{"compound": "NiAg", "space_group": "No. 166", "method": "DFT-PBEsol", "longitudinal speed of sound in a polycrystal [km/s]": 4.681, "transverse speed of sound in a polycrystal [km/s]": 2.237, "elastic Debye temperature [K]": 313.4}
{"compound": "In₂Al₄AsPSb₄", "space_group": "No. 8", "method": "DFT-PBEsol", "longitudinal speed of sound in a polycrystal [km/s]": 4.439, "transverse speed of sound in a polycrystal [km/s]": 2.423, "elastic Debye temperature [K]": 264.2}
{"compound": "Bi12SnO20", "space_group": "I23", "method": "MACE-MPA-0 (machine-learned potential)", "longitudinal speed of sound in a polycrystal [km/s]": 3.017, "transverse speed of sound in a polycrystal [km/s]": 1.748, "elastic Debye temperature [K]": 224.5}
{"compound": "ZrFe₂Ga", "space_group": "No. 225", "method": "MACE-MPA-0 (machine-learned potential)", "longitudinal speed of sound in a polycrystal [km/s]": 5.328, "transverse speed of sound in a polycrystal [km/s]": 2.917, "elastic Debye temperature [K]": 399.0}
{"compound": "CaSc₂O₄", "space_group": "No. 227", "method": "rigid-ion Morse (force field)", "longitudinal speed of sound in a polycrystal [km/s]": 7.782, "transverse speed of sound in a polycrystal [km/s]": 3.525, "elastic Debye temperature [K]": 496.7}
{"compound": "Mn₆SSe₂Te₃", "space_group": "No. 6", "method": "DFT-PBEsol", "remark": "not the ground state", "longitudinal speed of sound in a polycrystal [km/s]": 3.171, "transverse speed of sound in a polycrystal [km/s]": 1.528, "elastic Debye temperature [K]": 171.8}
{"compound": "MgHg3Se4", "space_group": "P-43m", "method": "PET-OMAD-S (machine-learned potential)", "longitudinal speed of sound in a polycrystal [km/s]": 3.131, "transverse speed of sound in a polycrystal [km/s]": 1.427, "elastic Debye temperature [K]": 157.6}
{"compound": "ZrMnAu₄", "space_group": "No. 12", "method": "DFT-PBEsol", "longitudinal speed of sound in a polycrystal [km/s]": 3.795, "transverse speed of sound in a polycrystal [km/s]": 1.757, "elastic Debye temperature [K]": 227.9}
{"compound": "Si2TeS3", "space_group": "C2", "method": "DFT-PBEsol", "longitudinal speed of sound in a polycrystal [km/s]": 3.807, "transverse speed of sound in a polycrystal [km/s]": 2.276, "elastic Debye temperature [K]": 257.3}
{"compound": "VCoSi", "space_group": "No. 216", "method": "PET-OMat-S (machine-learned potential)", "longitudinal speed of sound in a polycrystal [km/s]": 7.430, "transverse speed of sound in a polycrystal [km/s]": 4.068, "elastic Debye temperature [K]": 570.3}
{"compound": "HfRuSn", "space_group": "F-43m", "method": "PET-OMat-S (machine-learned potential)", "longitudinal speed of sound in a polycrystal [km/s]": 3.719, "transverse speed of sound in a polycrystal [km/s]": 1.113, "elastic Debye temperature [K]": 136.2}
{"compound": "TaOs₂In", "space_group": "No. 225", "method": "DFT-HSE06", "longitudinal speed of sound in a polycrystal [km/s]": 5.221, "transverse speed of sound in a polycrystal [km/s]": 2.926, "elastic Debye temperature [K]": 384.4}